DFT results

compound & symmetry & case & method & remark & result & lab value \\
\hline
(110)-oriented trilithium arsenide surface & Fm-3m & film thickness 19.5 Å & HSE03 & - & electron affinity (EA) 2.61 eV & - \\
Ge2SnSi5 & R3m & - & GGA-PBEsol & doubtful: the cell and its end members may not have kept one structure & GeSi3–GeSn3 mixing energy (R3m endmembers as reference) 67.02 meV per atom & - \\
boron subphosphide & R-3m & boron-site silicon (Si_B) (next to 5 B and 1 P), 1 out of 24 & MACE-MPA-0+D3(BJ) (machine-learned potential) & - & substitutional energy 1.98 eV & - \\
Ga5N2PAs2 & Cm & - & GGA-PBE & - & average bond length from As to its 4 closest atoms 2.434 Å & - \\
layered LiRhO2 & R-3m & - & GGA-PBEsol & - & calculated VBM–CBM gap 1.37 eV & - \\
2H-gallium monosulfide & - & sulfur-site phosphorus (P_S), 1 out of 16 & r²SCAN+D3(BJ) & - & substitutional energy 2.07 eV & - \\
(10-10)-oriented LiMgP surface & P-62m & film thickness 11.3 Å & HSE06@PBE & - & electron affinity (EA) 2.89 eV & - \\
MoWN2 & P3m1 & - & PET-OMAD-S (machine-learned potential) & - & C44 56.98 GPa & - \\
In5P3Bi2 & I-4m2 & Si substituting for In (site 3 of 3), 10% Si & GGA-PBEsol & - & density of electronic states g(E) within roughly 0.4 eV on either side of the Fermi level 0.142 states/eV per atom & - \\
(11-20)-oriented Co2NiSi6 surface & P-3m1 & film thickness 7.5 Å & BLYP & - & density of electronic states g(E) within roughly 0.2 eV on either side of the Fermi level 0.544 states/eV per atom & - \\
AuNa2 & I4/mcm & sodium-site tungsten (W_Na), 1 out of 16 & DFT-LDA & - & density of electronic states g(E) within roughly 0.4 eV on either side of the Fermi level 0.379 states/eV per atom & - \\
NbWMo & Fmm2 & (010) surface, 4.6 Å film & GGA-PBE & - & density of electronic states g(E) within roughly 0.2 eV on either side of the Fermi level 1.085 states/eV per atom & - \\
Cd3ZnTe4 & P-43m & - & HSE & - & calculated VBM–CBM gap 1.84 eV & - \\
Ti2N2O & Cmc21 & - & MACE-MPA-0 (machine-learned potential) & - & lowest q = 0 optical phonon frequency ν_opt (minus sign if imaginary) 79.52 cm-1 & - \\
lead ferrotantalate & Fm-3m & neutral lead vacancy (V_Pb), supercell of 40 atoms & r²SCAN & not the ground state & M_tot per cell 18 μ_B; highest spin magnetic moment among all atomic sites 3.705 μ_B & - \\
Ni2Cl3Br & C2/m & 2D sheet, layer count 2 & DFT-LDA & - & magnetic moment per atom 0.67 μ_B/atom & - \\
Nb2LiNaBr12 & Pc & - & r²SCAN+D3(BJ)-ATM+SOC & doubtful: it includes the strain energy of another functional's geometry & E_f -1.40 eV atom⁻¹ & - \\
GaNaGe2O6 pyroxene & - & - & HSE06@PBE & - & calculated VBM–CBM gap 4.65 eV & - \\
Li6F5Cl & P2/m & fluorine-site sulfur (S_F) (site 2 of 3), 1 out of 10 & DFT-LDA & - & calculated maximum gap around the Fermi energy 3.059 eV; calculated E_gap (HOMO-LUMO) 0.000 eV & - \\
Al3PAsSb & P3m1 & - & mBJ & - & calculated maximum gap around the Fermi energy 1.157 eV; calculated E_gap (HOMO-LUMO) 1.157 eV & - \\
BiSnSbTe4 & R3m & 2D sheet, layer count 2 & GGA-PBE & - & calculated minimum direct band gap 0.433 eV & - \\
(100)-oriented titanium(IV) oxide-B surface & - & film thickness 11.6 Å & GGA-PBEsol & - & calculated VBM–CBM gap 1.72 eV & TiO2 (TiO2 (B), C2/m): band gap 3.0 eV (n-type) \\
(100)-oriented InSc3N4 surface & I4/mmm & film thickness 4.5 Å & AM05 & doubtful: it includes the strain energy of another functional's geometry & E_surf 1.14 J/m² & - \\
(010)-oriented Ta2As3P surface & Cm & film thickness 5.0 Å & revPBE & doubtful: it includes the strain energy of another functional's geometry & E_surf 1.64 J/m² & - \\